compound	symmetry	case	theory	result	lab value
AlIr3Mg2	P63/mmc, hexagonal	-	r²SCAN	net moment 0.00 μB/atom	-
Hg2LuNaO4	C2/m, monoclinic	-	r²SCAN	energy of formation -1.75 eV/atom	-
IrRuP	F-43m, cubic	-	r2SCAN, for the best-conducting or the mean polarisation	energy of the lowest plasmon for the best-conducting or the mean polarisation 22.32 eV	-
K2HfSe3	C2/c	-	r2SCAN+rVV10	calculated band gap 1.95 eV	-
wurtzite CuI	-	-	HSE06	calculated band gap 2.75 eV	CuI (zincblende, F-43m): band gap = 3.1 eV
CsInO2	R-3m	carriers: electrons	a thermal average over PBEsol's bands (fitted to HSE06's)	electrons' conductivity mass on HSE06's bands 0.311 mₑ	-
Hg2P3Cl	C2/c, monoclinic	-	r2SCAN+rVV10	density 6.70 g/cm³; energy above competing phases -44 meV/atom; cohesive energy 2.55 eV/atom	-
YSbSe	P4/nmm, tetragonal	-	rev-vdW-DF2	energy of formation -1.39 eV/atom	-
NiCs2P2	Cmcm, orthorhombic	-	r2SCAN+rVV10	calculated band gap 0.64 eV	-
Co2HfSi2	I4/mmm, tetragonal	pair: Co Si	a learned potential	cost of the cheapest exchange of two atoms by a learned potential, in cells that it relaxed and DFT didn't 2.57 eV; height of the lowest other order in the smallest cells, or in any if it lies clearly below the crystal, by a learned potential, in cells that it relaxed and DFT didn't 254 meV per atom	-
Ra2ScSbO6	Fm-3m	-	r²SCAN	calculated band gap 3.89 eV	-
NiHfS2Br2	R-3m	-	r2SCAN+rVV10, averaged at 300 K	mean hole mass 1.69 mₑ	-